At the DFT (PBEsol) level, InNaSe2 (R-3m, No. 166) (-3.6% (0001) biaxial strain) shows a C33 of 76.00 GPa, a C44 of 24.43 GPa, a strain-induced change in total energy of 22.71 meV per atom, a direction-averaged in-plane stress σ_ip (positive for tension) of -4.261 GPa, a ν_H of 0.269 and a polycrystalline longitudinal sound velocity of 4.107 km/s.